DFT results

Crystal & Case & Functional & Remark & Electrostatic potential step at -2 V/nm [mV] & Electrostatic potential step at -1 V/nm [mV] & Electrostatic potential step at -0.4 V/nm [mV] & Electrostatic potential step at 0 V/nm [mV] & Electrostatic potential step at 0.4 V/nm [mV] & Electrostatic potential step at 1 V/nm [mV] \\
\hline
AbBcBbA BcCaCcB-stacked bilayer MoSi₂N₄ with parallel layer orientation & sites lettered from the bottom, anions in capitals, in an applied vertical field D/ε0, positive upward, atoms held fixed, steps are vacuum above minus below, without the applied field's own drop & LDA & not checked against measurements & -2964.1 & -1414.1 & -484.2 & 135.8 & 755.8 & 1686.0 \\